DFT results

At the r2SCAN level, the (0001) surface of Co2Ir3 in R-3m shows a surface energy of 1.8 J/m². According to r2SCAN+rVV10, V2Rh3AgO10 in R-3m, no. 166 has a magnetic moment of 0.0 μB per atom.